Simulation summary

Task: estimate the harmonic transition-state theory on RPBE//rev-vdW-DF2 result for the reaction Pt(CH3)3(Cp)* → Pt(CH3)3* + (Cp)* on Si-terminated PtSi(011) (axes b < a < c) precovered with 5.7 Cl per nm² (surface cell area 1.58 nm²) (remark: the surface itself rearranges; the layer rearranges into a higher form than its reference, and a lower one may exist; DFT didn't follow the whole path; may be too fast, as any rise to the separated fragments isn't counted; the reactant is unbound in this method, so this means little).
Answer: log10 of the forward rate constant in s⁻¹ at 200 °C -9.6, log10 of the forward rate constant in s⁻¹ at 300 °C -5.8 and log10 of the forward rate constant in s⁻¹ at 400 °C -3.2

Q: What does r2SCAN give for an O atom (bonded to 4 In; 2.30 Å from the defect) at an O vacancy holding one H (charge +1; as H on metal; the missing O was bonded to 4 In; nearest metals In at 1.9 Å, In at 2.2 Å, In at 2.2 Å, In at 2.7 Å and In at 3.4 Å) in In2O3 in the amorphous phase (remark: such values missed their lab check; a learned potential made the glass)?
A: The ¹⁷O NMR quadrupolar coupling parameter C_Q is 2.09 MHz and the quadrupolar asymmetry parameter ηQ is 0.36.

Task: estimate the LAK on r²SCAN geometries result for an O atom (bonded to 1 In and 2 Ga; 3.97 Å from the defect) at an O vacancy holding one H (charge -1; as H on metal; the missing O was bonded to 3 Ga; nearest metals Ga at 1.6 Å, Ga at 1.8 Å, Ga at 2.5 Å, Ga at 3.4 Å and Ga at 3.6 Å) in amorphous In-Ga oxide (In:Ga = 1:5) (remark: such values missed their lab check; a learned potential made the glass; metals trap two of the electrons, and in HSE06 such forms are almost never as stable as charge +1).
Answer: ¹⁷O NMR quadrupolar coupling parameter C_Q 5.58 MHz

Task: estimate the RPBE on r²SCAN geometries result for dissolved Pt in Mo2C (space group Pbcn) (rich limits set by the pure elements or spontaneous vacancies, ignoring other compounds) (remark: the same calculation in r2SCAN missed its lab check).
Answer: equilibrium activation energy for diffusion by the Mo vacancy mechanism, relative to its most stable site (Mo-rich limit) 4.72 eV and activation energy for Mo-vacancy-mediated diffusion at equilibrium under C-rich conditions, referenced to the most stable site 4.44 eV

Q: What does r²SCAN-D4//ωB97X-D3(BJ) give for the reactant complex of the gas-phase oxidative addition Ir(EtCp) + HBr → IrH(EtCp)Br (in the S = 1 spin state) (remark: not checked against measurements; strong spin-orbit coupling is left out)?
A: The H_rel (298 K, separated reactants as zero) is -99.0 kJ mol⁻¹.

Task: estimate the r2SCAN result for an extra Sb atom in amorphous Ta75Si25 (relaxed from the largest voids, mean over sites) (remark: a learned potential made the glass).
Answer: Bader charge of Sb at the transition state of the easiest hop -0.87 e, Bader volume of Sb at the transition state of the easiest hop 22.3 Å³, local moment on the Sb atom at the top of the lowest migration barrier 0 μ_B and distance between Sb and the closest neighboring atom at the saddle point of the lowest-barrier jump 2.60 Å

Task: estimate the PBEsol result for the band of the antisymmetric C-H stretch of CH3 bonded to O (4 modes per cell) at the reacting site after the step Si-H* + SiPh(OMe)3 → Si-SiPh(OMe)2* + MeOH on hydrogen-terminated silicon (100)-(2×1) with one hydrogen atom at each end of every dimer (cell area 1.2 nm²) (remark: not checked against measurements; the product may have lower forms; rough, from few k-points).
Answer: IR band intensity per simulation cell (sum over both field directions parallel to the surface) 160 km/mol

Task: estimate the r²SCAN+rVV10 result for octafluorocyclobutane adsorbed on bare TiN(111), ending in Ti (molecular adsorption, coverage 1.08 nm⁻²) (remark: the slab's magnetism is unchecked; the slab's magnetism is probably much exaggerated; at best metastable, as a reacted form is lower in r2SCAN+rVV10).
Answer: q_ads (Bader, net) -0.14 e, change in work function on adsorption (ΔΦ) -0.34 eV and adsorbate magnetic moment, Hirshfeld spin analysis, magnitude 0.06 μ_B